First-principles data

Task: estimate the r2SCAN-L result for tetragonal Ir1 Pt3 Si4 Zr2 [P4̄m2, No. 115].
Answer: density of states N(E) averaged over approximately E_F ± 0.4 eV 0.228 states/eV per atom

Q: What does HSE06 give for beta-zinc molybdate?
A: The calculated max. energy gap near E_F is 3.557 eV and the calculated HOMO-LUMO gap is 3.557 eV.
Measurements on it find a band gap of 3.22 eV (wolframite).